First-principles data

When neutral antisite Ti on the Sb sublattice (Ti_Sb) (next to 2 Pt and 8 Ti) in tetragonal Ti10PtSb5 (I422, tetragonal) (32 atoms per supercell) is calculated with hybrid DFT (HSE06), the DOS near EF (about ±0.4 eV) is 0.543 states/eV per atom.
We ran hybrid DFT (HSE06) on tetragonal WMo4Rh5 (P4/mmm, tetragonal) and found that its DOS near EF (about ±0.4 eV) is 0.413 states/eV per atom, its shear modulus (VRH average) is 176.2 GPa, its Young's modulus (Voigt–Reuss–Hill average) is 444.6 GPa, its C11 is 641.3 GPa, its C12 is 91.43 GPa and its C13 is 199.0 GPa.
When rhombohedral SrCaPtAl (R3m, rhombohedral) is calculated with WC, the DOS near EF (about ±0.4 eV) is 0.752 states/eV per atom.
When a substitutional Nb impurity at the Mo site (Nb_Mo) in tetragonal Sr2FeMoO6 (I4/m, tetragonal) (substituted fraction x = 1/4) is calculated with r2SCAN+rVV10, the DOS near EF (about ±0.4 eV) is 0.159 states/eV per atom, the DOS spin polarization near EF is -99.05 %, the net spin magnetic moment per cell is 17 μB and the maximum site-projected spin moment is 3.887 μB.
We ran DFT (PBEsol) on trigonal HfNb5C3N3 (P3m1, trigonal) and found that its DOS near EF (about ±0.4 eV) is 0.332 states/eV per atom.
We ran DFT (PBEsol) on a substitutional In impurity at the Pd site (In_Pd) in cubic SrPdP (P213, cubic) (substituted fraction x = 1/8) and found that its DOS near EF (about ±0.4 eV) is 0.390 states/eV per atom.
When cubic ZrIr7 (Fm-3m, cubic) is calculated with vdW-DF-cx, the DOS near EF (about ±0.4 eV) is 0.754 states/eV per atom.
When Y substituting for La in La2Cu2O5 (Pbam) (1 in 8) is calculated with hybrid DFT (HSE06), the DOS near EF (about ±0.4 eV) is 0.177 states/eV per atom.
When hexagonal Pd6SnSb2 (P-62m, hexagonal) is calculated with DFT (PBEsol) (remark: doubtful), the DOS near EF (about ±0.4 eV) is 0.363 states/eV per atom.
We ran HSE03 on Zr substituting for Sc in Sc3Ir2CoSn3 (P-62m) (1 in 9) and found that its DOS near EF (about ±0.4 eV) is 0.255 states/eV per atom, its DOS spin polarization near EF is -13.97 %, its net spin magnetic moment per cell is 1.768 μB and its maximum site-projected spin moment is 1.075 μB.
When a neutral Ag-site vacancy (V_Ag) (next to 6 Ag and 6 Al) in monoclinic Ag3Al5 (P2/m, monoclinic) (32 atoms per supercell) is calculated with optB88-vdW, the DOS near EF (about ±0.4 eV) is 0.314 states/eV per atom.
When a substitutional Nb impurity at the Ti site (Nb_Ti) in tetragonal TiPd2Zn (I4/mmm, tetragonal) (substituted fraction x = 1/8) is calculated with DFT (PBEsol) (remark: doubtful: the average over energy may be far from the value at the Fermi level itself, and can even change the other way), the DOS near EF (about ±0.4 eV) is 0.723 states/eV per atom.